Calculated properties

Formula  Case  Method  Remark  Result
transition state for gas-phase addition of BH3 to WO2Cl2 to form WH(O)(BH2O)Cl2  singlet pathway, elementary step 2 of 2  ωB97X-D3(BJ)  -  magnitude of the imaginary frequency 131 cm-1; total Hirshfeld charge on the first reactant's atoms -0.06 e
(0001)-oriented α-Al2O3 with a hydroxylated surface (15.3 bridging OH sites/nm²)  band of the bend of OH bonded to two Al (mixed with the bend of OH bonded to two Al and Hf; the 2nd highest in wavenumber of 3 such; one mode per cell) at the reacting site after the step O-H* + Hf(OMe)4 → O-Hf(OMe)3* + MeOH, cell covering 1.4 square nanometres  PBEsol  not checked against measurements; the product may have lower forms; rough, from few k-points  infrared intensity (per cell, summed over both in-plane directions) 28 km/mol
(100)-(2×1) Si0.5Ge0.5 with one Cl on each dimer atom  etch step Cl2(g) → Cl (held as an anion, near the surface but with no covalent bond to it) + Cl (on the site's own Ge and its neighbour Si), with the surface's Ge-Si (the named bond) parted (the first reaction of Cl2 near the Ge-Si dimer bond of (*Si)2(*SiCl)GeCl), one Si at the site coordinated before the step to Cl at 2.04 Å and Ge at 2.38, 2.39 and 2.46 Å, 1.22 nm² simulation cell  rev-vdW-DF2//r²SCAN+rVV10  not checked against measurements; one random arrangement of the alloy  adsorption energy before reaction (negative if bound) -0.19 eV; reaction energy (from the separated reactants to the product) -0.25 eV
extra Ti atom at an interstitial site inside free-standing monolayer InSe  -  rev-vdW-DF2  -  most stable charge with Fermi level in mid gap 0.00 e
diamond cubic Si  selenium–vacancy complex (Se(Si)–Va(Si)), spin magnetic moments of 2 and 1 μB in charge states 0 and -1, respectively  HISS  the spin is unsure; such values missed their lab check  vertical photoionization energy (electron release from charge -1) 0.26 eV; vertical emission energy if radiative (hole capture at charge -1) 1.16 eV
HfO2 layer on the (001) surface of silicon  O atom (bonded to 2 Si at 1.72 to 1.74 Å and 1 Hf at 2.24 Å; at the interface) in a stack  PBEsol ΔSCF on HSE06 geometries  atoms' shifts narrowly missed their lab check; one small model of the interface  core-level O 1s binding-energy shift (relative to the mean line inside the amorphous HfO2) 1.64 eV; initial-state part of the O 1s shift (relative to the mean line inside the amorphous HfO2) 1.63 eV; final-state (screening) part of the O 1s shift (relative to the mean line inside the amorphous HfO2) 0.01 eV
H-covered Al(111) at a coverage of 1.2 H atoms/nm², starting from the clean surface  removal of one surface atom as Al(g), simulation cell with a 0.83 nm² cross-section parallel to the surface  r²SCAN+rVV10  not checked against measurements; an upper bound  removal energy (at the easiest site found, with any ligands taken from the surface) 4.11 eV
clean Mo(110) surface  reaction MoCl5 → MoCl4* + Cl* at a full inhibitor layer of isopropanol (bound by iPrOH → C3H7O* + ½ H2; 3.9 per nm²), less one molecule per cell,, supercell area 1.54 nm², p_gas = 10 Pa  transition-state theory on optB88-vdW//r²SCAN+rVV10  not checked against measurements; an unconfirmed saddle; other bonds change too; the inhibitors move aside, over an unknown barrier; with estimated vibrations  log10 of the net rate per site in s⁻¹, ignoring competing reactions (250 °C) 4.1; log10 of the net rate per site in s⁻¹, ignoring competing reactions (400 °C) 4.1; log10 of the net rate per site in s⁻¹, ignoring competing reactions (550 °C) 4.0
clean Co(0001) surface  reaction [C2H5O]* + HfCl4 → Cl* + [C2H5O]HfCl3 at a full inhibitor layer of ethanol (bound by EtOH → C2H5O* + ½ H2; 5.4 per nm²), less one molecule per cell,, supercell area 1.47 nm², p_gas = 10 Pa  transition-state theory on rev-vdW-DF2//r²SCAN+rVV10  not checked against measurements; other bonds change too; the reference layer relaxed to a lower form; with estimated vibrations  Arrhenius activation energy of desorption of the gaseous product (250 °C) 0.58 eV; log10 of the rate constant of desorption of the gaseous product in s⁻¹ (250 °C) 12.6
ZrCl2(OAc)⁺ + Cl + 2e⁻ channel in electron ionization of gaseous ZrCl3(OAc)  -  B2GP-PLYP-D3(BJ)//ωB97X-D3(BJ)  not checked against measurements  thermochemical threshold energy at 0 K 11.47 eV
NH3 adsorbed on Si/Ti-terminated Ti5Si3(0001)  1.44 nm² of surface per periodic cell  rev-vdW-DF2  -  work function (6.3 per nm²) 2.27 eV; mean Bader charge per adsorbate (6.3 per nm²) -0.10 e
fully strained (unrelaxed in-plane) epitaxial Ru layer on Ti(0001)  -  rev-vdW-DF2  the same calculation in r2SCAN+rVV10 missed its lab check on wetting; the slab's magnetism may be an artefact; includes a change of the substrate itself  energy per atom to add monolayer 1 from the unstrained bulk metal (negative if it wets) -0.37 eV; energy per atom to add monolayer 2 from the unstrained bulk metal 0.91 eV; change in surface energy from the first monolayer, against the bulk metal -0.81 J/m²; binding energy per atom of the first monolayer against free atoms (positive if bound) 7.53 eV; energy per atom to bury the first monolayer under the substrate's top layer -0.20 eV
amorphous InGaZnO4 with a low mass density of 4.75 g cm⁻³  Zn atom (bonded to 4 O; 3.93 Å from the defect) at an O vacancy holding two H (charge 0; as two H on metals; the missing O was bonded to 2 In, 1 Ga and 1 Zn; nearest metals Zn at 2.0 Å, Ga at 2.4 Å, In at 2.5 Å, In at 2.5 Å and Ga at 3.3 Å)  LAK on r²SCAN geometries  such values missed their lab check; a learned potential made the glass; the sign means little, as η is near 1  quadrupole coupling C_Q of ⁶⁷Zn -5.7 MHz
a 3-atom Cu cluster on bare MgO(100)  unreacted with the surface  PBEsol  the same calculation in r2SCAN+rVV10 missed its lab check; the flat form isn't level  energy of the heaped or upright form less the flat-lying form -0.26 eV
wurtzite Al0.75Sc0.25N with 8.33% B on the cation sublattice  (0001) growth plane, -1% biaxial strain, disorder represented by a single quasi-random Al32Sc12B4N48 supercell  r²SCAN+rVV10  -  mean Born effective charge of N (perpendicular to c) -2.69 e; mean Born effective charge of N (along c) -2.86 e
gas-phase conversion of Rh(CH2CHCH2)(CO)2 to Rh(SiH3)(CO)2 via silylation by Si2H6 with release of SiH3CH2CHCH2  -  CCSD(T)//ωB97X-D3(BJ)  not checked against measurements  reaction enthalpy at 298 K 63.8 kJ/mol